Computed values

r2SCAN+rVV10 run on Nb(110) slab, initially bare, with F surface coverage of 4.3 atoms per square nanometre, cell area 0.92 nm² (remark: from a provisional projection) finished: bond-averaged F-Nb ICOHP for added F atoms with Nb coordination number 3 = -2.12 eV, ICOBI_avg (F–Nb) for added F with 3 F–Nb bonds = 0.22